Computed values

Q: What does r²SCAN+rVV10 give for Nb6Sr14O29 in P1?
A: The maximum acousto-optical figure of merit n⁶p²/(ρv³) for longitudinal sound waves is 4.48 10⁻¹⁵ s³/kg, the Brillouin figure (n⁷p²/ρv)_max is 166.1 10⁻⁹ m² s/kg and the pressure coefficient of the mean refractive index is 8.13 10⁻³ per GPa.

Q: What does r²SCAN give for In3AuO6 in P-1?
A: The rigidity modulus is 62 GPa and the E is 166 GPa.

Q: What does the bands' velocities (r²SCAN, with PBEsol's spin-orbit correction) give for ScPd5Sb in P4/mmm?
A: The plasma frequency (r2SCAN, with any SOC correction) is 3.11 eV.

Q: What does r²SCAN+rVV10 give for NiSbAs in P2_13?
A: The volume is 17.9 A^3/atom.

Task: estimate the r²SCAN result for MnB4 in Pnnm.
Answer: net magnetic moment μ 0.00 μB/atom

Q: What does r²SCAN+D4 give for the SiAsS (001) surface in P-1?
A: The IP is 5.48 eV.

Q: What does r²SCAN give for ZnFe4 in R-3m?
A: The maximum magnetic moment on an individual atom is 2.76 Bohr magnetons, the magnetisation μ_0M is 1.99 T, the spin polarization ratio at the Fermi energy (absolute value) is 36 % and the energy of the lowest non-ferromagnetic order relative to the ferromagnetic state is 93 meV per magnetic atom.

Task: estimate the r²SCAN result for ZrCaGeO5 in P-1.
Answer: electronic dielectric permittivity ε_el (r2SCAN meta-GGA) 3.64